## chemisorbed oxygen on W(110) dosed at 200 K with 30 L of O2
the mean of r²SCAN and BEEF-vdW results
adsorption energy of the last O atoms: -3.38 eV
mean O adsorption energy: -3.86 eV

## O adsorbed on monolayer Pt on Ru(0001) after exposure to 100 L of O2 at 300 K
BEEF-vdW (VASP) results
adsorption energy of the last O atoms: -0.30 eV
mean O adsorption energy: -0.25 eV

## chemisorbed oxygen on Co(0001) dosed at 300 K with 50 L of O2
r²SCAN (VASP, hop ceiling: 0.1) results
adsorption energy of the last O atoms: -1.60 eV
mean O adsorption energy: -2.56 eV

## O adsorbed on monolayer Ru on Re(0001) after exposure to 15 L of O2 at 400 K
BEEF-vdW (VASP) results
adsorption energy of the last O atoms: -1.82 eV
mean O adsorption energy: -2.38 eV

## O adsorbed on monolayer Rh on Pt(111) after exposure to 3 L of O2 at 600 K
r²SCAN (VASP) results
adsorption energy of the last O atoms: -2.71 eV
mean O adsorption energy: -2.68 eV

## O adsorbed on monolayer Pt on Ir(111) after exposure to 100 L of O2 at 300 K
r²SCAN (VASP) results
adsorption energy of the last O atoms: -0.73 eV
mean O adsorption energy: -0.66 eV

## chemisorbed oxygen on Zr(0001) dosed at 300 K with 100 L of O2
BEEF-vdW (VASP) results
adsorption energy of the last O atoms: -4.60 eV
mean O adsorption energy: -5.37 eV

## chemisorbed oxygen on Pd(111) dosed at 300 K with 100 L of O2
r²SCAN (VASP) results
adsorption energy of the last O atoms: -1.59 eV
mean O adsorption energy: -1.60 eV